Calculated properties

[PET-MAD-S 1.6 (machine-learned potential)] orthorhombic ordered Ba0.5Sr1.5MgS2Br2 in Amm2 (remark: doubtful: the cell and its end members may not have kept one structure): ΔE_mix vs. I4/mmm Ba2MgS2Br2 and I4/mmm Sr2MgS2Br2 = 2.615 meV/atom